Simulation summary

Calculations on a substrate-free HfO₂ film 6 cation layers thick, cut parallel to the (100) plane of the antipolar Pbca crystal (both surfaces with 1 × (2 Cl in place of one O) per 26 Å² cell each, indexed to a 10.0 Å × 5.2 Å × 5.0 Å cell) with r2SCAN+rVV10 (remark: not checked against measurements) yield a d_1,2 (cation layers numbered from the surface, mean of both surfaces) of 2.314 Å, a d_2,3 (cation layers numbered from the surface, mean of both surfaces) of 2.691 Å and a d_3,4 (cation layers numbered from the surface, mean of both surfaces) of 2.303 Å.
Calculations on an unsupported 4-cation-layer (101) slab cleaved from ferroelectric o-Hf₀.₅Zr₀.₅O₂ (Pca21) (Ps along c, interleaved Hf and Zr atomic layers, each surface carrying 3 H₂O and the positive one donating 1 H⁺ to the negative one, counts per 37 Å² cell) with r2SCAN+rVV10 (remark: not checked against measurements) yield a d_1,2 (cation layers numbered from the P+ surface) of 1.683 Å, a d_2,3 (cation layers numbered from the P+ surface) of 1.880 Å and a d_3,4 (cation layers numbered from the P+ surface) of 1.788 Å.
With r2SCAN+rVV10, we obtain for a free-standing (100) film of 5 cation layers cut from tetragonal (P42/nmc) ZrO2 (indexed on a 3.6 × 3.6 × 5.2 Å cell, bare) (remark: not checked against measurements) a d_1,2 (cation layers numbered from the surface, mean of both surfaces) of 1.362 Å and a d_2,3 (cation layers numbered from the surface, mean of both surfaces) of 2.008 Å.